Computed values

LaNi2Al5 (Immm), Zn substituting for Ni, 1 in 8 by DFT (PBEsol) → substitution energy 1.3 eV
WRuCu2Al6 (C2), Ni-on-Cu substitution (14-fold site), 1 out of 6 by SevenNet-0 (machine-learned potential) → substitution energy -0.5 eV
Rb2CaCdF6 (Fm-3m), In-on-Cd substitution, 1 out of 4 by PET-OMat-S (machine-learned potential) → substitution energy 0.0 eV
ordered K0.2Na0.8I (Immm), Sr-on-K substitution, 1 out of 5 by HSE06 hybrid DFT (remark: doubtful) → substitution energy 1.2 eV
ordered Zr0.75Ti0.25S2, As-on-S substitution (next to 1 Ti and 2 Zr) in a sheet, 1 out of 24 by BEEF-vdW (remark: doubtful: it includes the strain energy of another functional's geometry) → substitution energy 2.6 eV
thortveitite (Sc2Si2O7) (C2/m), Nb-on-Sc substitution, 1 out of 6 by HSE06 hybrid DFT (remark: doubtful: it includes the strain energy of another functional's geometry) → substitution energy 4.7 eV
MgGeP2 (I-42d), Au-on-Ge substitution, 1 out of 8 by DFT-LDA (remark: doubtful: it includes the strain energy of another functional's geometry) → substitution energy 2.2 eV
Ca4SmB3O10 (Cm), La-on-Ca substitution (site 1 of 2), 1 out of 8 by SevenNet-0 (machine-learned potential) → substitution energy -0.3 eV
Ta2GaC MAX phase (P63/mmc), Ir substituting for Ta, 1 in 16 by MACE-MPA-0 (machine-learned potential) → substitution energy 2.1 eV
SrSnO3 (C222_1), N-on-O substitution (site 1 of 4), 1 out of 24 by r2SCAN meta-GGA → substitution energy 5.3 eV
Mg9InSn2 (P4/mmm), Pb-on-In substitution, 1 out of 4 by rMS-RPBEl (remark: doubtful: it includes the strain energy of another functional's geometry) → substitution energy 0.0 eV
ordered Sn0.5Ge0.5Te (Pm), In-on-Ge substitution (site 2 of 2), 1 out of 8 by r2SCAN meta-GGA → substitution energy -0.6 eV
BaIrGe (P4/nmm), As-on-Ge substitution, 1 out of 16 by HSE06 hybrid DFT → substitution energy -0.5 eV
L1₁-ordered PtCu, Li-on-Pt substitution, 1 out of 16 by r2SCAN meta-GGA → substitution energy -0.1 eV
chalcopyrite-type ZnGeP2, Mo-on-Zn substitution, 1 out of 8 by DFT (PBEsol) → substitution energy 1.7 eV
Cs2CuAuCl6 (I4/mmm), F-on-Cl substitution (next to 1 Au), 1 out of 18 by HSE06 hybrid DFT → substitution energy -1.1 eV